Computed values

NbFeAl (Amm2), element: Fe; r²SCAN, contact part; Fermi contact hyperfine field at Fe 10.0 T
Ba3Fe2O6 (I4/mmm), element: Fe; r²SCAN+rVV10, contact part; Fermi contact hyperfine field at Fe 29.8 T
Nb$_{2}$Fe$_{3}$Co (P6$_{3}$/mmc), element: Fe; r²SCAN, contact part; Fermi contact hyperfine field at Fe 19.0 T
WFe2 (P63/mmc), element: Fe; r²SCAN, contact part; Fermi contact hyperfine field at Fe 24.3 T